Computed values

compound & symmetry & system & theory & remark & result \\
\hline
BaCoH$_6$K & F-43m, #216 & neutral interstitial hydrogen, 36-atom supercell & r2SCAN & - & net spin moment of the cell 1 μB; largest spin moment on one atom 0.639 μB \\
Ir$_2$Ti & Fd-3m, #227 & - & r2SCAN-L & - & density of states within about 0.4 eV of the Fermi level 1.261 states/eV per atom \\
BeZn2Te2Se & Cm & - & HSE06 & - & formation energy -0.61 eV/atom \\
LaBS3 & P21/m & (100) surface, 10.0 Å film & TASK & - & ionization potential 5.86 eV \\
Ga$_6$P$_5$Sb & P3m1, #156 & neutral gallium-site vacancy (site 5 of 6), 48-atom supercell & HISS & doubtful: the moment doesn't fit the electron count, so bands are partly filled on this k-mesh & computed widest gap near the Fermi level 0.377 eV; computed gap between filled and empty levels 0.000 eV; net spin moment of the cell 2 μB; largest spin moment on one atom 0.354 μB \\
BCrZr & P4/nmm, #129 & (001)-oriented surface, 6.7 Å thick layer & HSE06 & - & density of states within about 0.2 eV of the Fermi level 0.689 states/eV per atom \\
AgCrTe$_2$ & R-3m, #166 & (11-20)-oriented surface, 3.9 Å thick layer & r2SCAN & doubtful & density of states within about 0.2 eV of the Fermi level 0.328 states/eV per atom \\
Ba$_5$NbO$_{15}$Ta$_3$ & P3m1, #156 & - & MACE-MPA-0 (machine-learned potential) & - & volume 15.0 Å³/atom \\
PPdSr & P-6m2, #187 & neutral hydrogen interstitial, 24-atom host supercell, chemical potentials taken from the elemental phases & PBEsol & - & formation energy 0.09 eV \\
N$_3$ScY$_2$ & Immm, #71 & (010)-oriented surface, 7.1 Å thick layer & HSE06 & - & computed smallest direct gap 1.217 eV \\
MgPbSnS3 & P3m1 & (11-20) surface, 7.9 Å film & PBEsol & - & ionization potential 4.72 eV \\
Al$_6$ScTi & P4/mmm, #123 & neutral aluminum on the titanium site, 64-atom host supercell, chemical potentials taken from the elemental phases & SevenNet-l3i5 (machine-learned potential) & - & formation energy 1.93 eV \\
AgAu$_5$ & Cmmm, #65 & - & PBEsol & - & volume 16.9 Å³/atom \\
Al$_3$AsIn$_5$P$_7$ & R3m, #160 & neutral indium-site vacancy (site 2 of 5), 64-atom supercell & r2SCAN+D3(BJ)-ATM & doubtful: the moment doesn't fit the electron count, so bands are partly filled on this k-mesh & net spin moment of the cell 1.16 μB; largest spin moment on one atom 0.471 μB \\
Cd$_2$Hf$_2$Pt$_3$ & Cm, #8 & - & HSE06 & - & computed band gap 0.00 eV \\
ordered GeS$_{0.5}$Se$_{0.5}$ & Cm, #8 & neutral selenium-site vacancy (site 2 of 4), 48-atom supercell & PBEsol & - & mean outward shift of the defect site's first shell of neighbours -0.134 Å; largest shift of a host atom 0.260 Å \\
MgScCu2Ga2 & P-3m1 & (11-20) surface, 10.6 Å film & r2SCAN & - & density of states within about 0.2 eV of the Fermi level 0.470 states/eV per atom \\
HfN$_4$TaZr$_2$ & P3m1, #156 & - & PBEsol & - & density of states within about 0.4 eV of the Fermi level 0.329 states/eV per atom \\
GeSbY$_2$ & Cmcm, #63 & (001)-oriented surface, 6.1 Å thick layer & LDA & - & density of states within about 0.2 eV of the Fermi level 0.649 states/eV per atom \\
C$_4$HfMoNb$_2$ & C2/m, #12 & (010)-oriented surface, 7.9 Å thick layer & r2SCAN & - & density of states within about 0.2 eV of the Fermi level 0.485 states/eV per atom \\
Co$_3$U & R-3m, #166 & substitutional niobium on the uranium site (20-fold site), x_Nb = 11.1% & r2SCAN+SOC & - & density of states within about 0.4 eV of the Fermi level 1.474 states/eV per atom \\
Hf$_2$Se$_7$TeTi$_2$ & - & freestanding sheet & r2SCAN & - & density of states within about 0.4 eV of the Fermi level 0.293 states/eV per atom \\
AuBa$_6$Pt$_2$ & P-31m, #162 & neutral barium-site vacancy, 27-atom supercell & HSE03 & doubtful & density of states within about 0.4 eV of the Fermi level 0.574 states/eV per atom \\
Mg8YZn4 & I4/mmm & - & HSE06 & - & density of states within about 0.4 eV of the Fermi level 0.296 states/eV per atom \\